Calculated properties

compound	case	functional	remark	migration barrier (along [100]) [eV]	migration barrier (along [01-1]) [eV]	migration barrier in the easiest direction minus the bulk's [eV]	migration barrier in the easiest direction minus the bulk's, plus the segregation energy [eV]
diffusion of the pair of substitutional P and a vacancy on Si sites along the (011) twin boundary in C54 TiSi2	a shortest, c longest	PBEsol	not checked against measurements	0.97	0.97	0.30	-0.14